rVV10 gives the tungsten molybdenum sulfide W3Mo2S10 [Cm] a mean atomic volume of 18.5 Å³/atom. HISS gives the (010) surface of K2CdO2 [Pbcn] (12.3 Å film) an ionisation energy of 4.55 eV. HSE06 predicts that thiospinel Lu2FeS4 (remark: doubtful: this method may have relaxed the cell to another structure than the given one) has a near-Fermi-level density of states (DOS, window half-width ≈ 0.4 eV) of 0.000 states/eV per atom. mTASK gives a Ni(Co) center in Fe2CoPt3 intermetallic [P4/mmm] (25% Ni) a near-Fermi-level density of states (DOS, window half-width ≈ 0.4 eV) of 0.621 states/eV per atom, a spin polarization around the Fermi energy of -64.17 %, a total spin magnetic moment of the cell of 39.02 μB and a largest on-site spin moment of 3.479 μB.